DFT results

Calculations on Nb on Si's site in diamond cubic Si in Fd-3m (charge +1, Nb relaxed off the site, no free-carrier scattering) with PBEsol (partly with r2SCAN force constants) + T-matrix and Boltzmann transport (remark: the same calculation in r2SCAN missed its lab check on dopants that give free carriers; from a small supercell, whose images affect the defect strongly) yield a lattice thermal conductivity at 300 K (1e17 defects/cm³) of 131 W/(m K), a lattice thermal conductivity at 300 K (1e18 defects/cm³) of 126 W/(m K), a lattice thermal conductivity at 300 K (1e19 defects/cm³) of 103 W/(m K) and a lattice thermal conductivity at 300 K (1e20 defects/cm³) of 55.3 W/(m K).

Calculations on Gd_{C} in zinc-blende carborundum (1×10²⁰ cm⁻³ defects in the +3 charge state, Gd displaced from the lattice site on relaxation, without phonon–carrier scattering) with PBEsol (partly with r2SCAN force constants) + T-matrix and Boltzmann transport (remark: the same calculation in r2SCAN missed its lab check on dopants that give free carriers; the defect's scattering is probably a little low; may not be converged in the phonon mesh; from a small supercell, whose images affect the defect strongly) yield a lattice thermal conductivity at 300 K (free paths limited by boundaries to 20 nm) of 24.2 W/(m K), a lattice thermal conductivity at 300 K (free paths limited by boundaries to 100 nm) of 44.2 W/(m K) and a lattice thermal conductivity at 300 K (free paths limited by boundaries to 1000 nm) of 60.5 W/(m K).

With r2SCAN + T-matrix and Boltzmann transport, we obtain for Mn_{Al} in wurtzite aluminium nitride (charge state +2, 2 unpaired electrons, free-carrier scattering neglected, defect concentration 1 × 10²⁰ cm⁻³, directionally averaged) (remark: this method missed its lab check on dopants that give free carriers; the defect's scattering is probably a little low; leaves out scattering by the defect's spin or reorientation) a lattice thermal conductivity at 300 K (free paths limited by boundaries to 20 nm) of 28.4 W/(m K), a lattice thermal conductivity at 300 K (free paths limited by boundaries to 100 nm) of 60.7 W/(m K) and a lattice thermal conductivity at 300 K (free paths limited by boundaries to 1000 nm) of 114 W/(m K).

Calculations on In_{Ga} in corundum-type gallium sesquioxide (direction-averaged, at a neutral defect density of 1e20 cm^-3) with r2SCAN + T-matrix and Boltzmann transport (remark: this method missed its lab check) yield a lattice thermal conductivity at 300 K (free paths limited by boundaries to 20 nm) of 5.75 W/(m K), a lattice thermal conductivity at 300 K (free paths limited by boundaries to 100 nm) of 8.83 W/(m K) and a lattice thermal conductivity at 300 K (free paths limited by boundaries to 1000 nm) of 13.0 W/(m K).

Calculations on Fᵢ in wurtzite beryllium monoxide (charge state -1, free-carrier scattering neglected, defect concentration 1 × 10²⁰ cm⁻³, directionally averaged) with PBEsol (partly with r2SCAN force constants) + T-matrix and Boltzmann transport (remark: the same calculation in r2SCAN missed its lab check on dopants that give free carriers; the defect's scattering is probably a little low) yield a lattice thermal conductivity at 300 K (with only the defect's force-constant change, as if it had no mass) of 156 W/(m K).

Calculations on Ga on Si's site in zinc-blende GeSi in F-43m (ordered model, charge -1, no free-carrier scattering, 1e20 defects/cm³) with PBEsol (partly with r2SCAN force constants) + T-matrix and Boltzmann transport (remark: the same calculation in r2SCAN missed its lab check on dopants that give free carriers; the real, disordered material conducts heat much less well) yield a lattice thermal conductivity at 300 K (with only the defect's mass change) of 81.5 W/(m K) and a lattice thermal conductivity at 300 K (with only the defect's force-constant change) of 90.8 W/(m K).

Calculations on Cuᵢ in corundum (aluminum(III) oxide) (direction-averaged, defect charge +1, carrier-phonon scattering not included) with HSE06 (partly with r2SCAN force constants) + T-matrix and Boltzmann transport (remark: the same calculation in r2SCAN missed its lab check on dopants that give free carriers; the defect's scattering is probably a little low) yield a lattice thermal conductivity at 300 K (1e17 defects/cm³) of 37.3 W/(m K), a lattice thermal conductivity at 300 K (1e18 defects/cm³) of 37.1 W/(m K), a lattice thermal conductivity at 300 K (1e19 defects/cm³) of 35.8 W/(m K), a lattice thermal conductivity at 300 K (1e20 defects/cm³) of 28.4 W/(m K) and a lattice thermal conductivity at 300 K (1e21 defects/cm³) of 13.7 W/(m K).

Calculations on B_{Ga} in hexagonal gallium mononitride (direction-averaged, at a neutral defect density of 1e20 cm^-3) with HSE06 (partly with r2SCAN force constants) + T-matrix and Boltzmann transport (remark: the same calculation in r2SCAN missed its lab check; from a small supercell, whose images affect the defect strongly) yield a lattice thermal conductivity at 300 K (with only the defect's mass change) of 169 W/(m K) and a lattice thermal conductivity at 300 K (with only the defect's force-constant change) of 177 W/(m K).

Calculations on Na_{Ga} in zinc-blende gallium monoarsenide in F4̄3m (N_defect = 1e20 cm^-3, charge state -2, free-carrier scattering omitted) with HSE06 (partly with r2SCAN force constants) + T-matrix and Boltzmann transport (remark: the same calculation in r2SCAN missed its lab check on dopants that give free carriers) yield a lattice thermal conductivity at 300 K (with only the defect's mass change) of 39.8 W/(m K).

With r2SCAN + T-matrix and Boltzmann transport, we obtain for Cl_{C} in cubic diamond (carbon) (q = +1, without phonon-carrier scattering) (remark: this method missed its lab check on dopants that give free carriers; rough, as it's largely extrapolated to long waves) a lattice thermal conductivity at 300 K (1e21 defects/cm³) of 156 W/(m K).

With PBEsol (partly with r2SCAN force constants) + T-matrix and Boltzmann transport, we obtain for Co_{In} in rhombohedral IGZO in R3m (ordered model, charge q = 0, n_def = 1×10²⁰ cm⁻³) (remark: the same calculation in r2SCAN missed its lab check; the real, disordered material conducts heat much less well) a lattice thermal conductivity at 300 K (perpendicular to c) of 23.4 W/(m K) and a lattice thermal conductivity at 300 K (along c) of 17.7 W/(m K).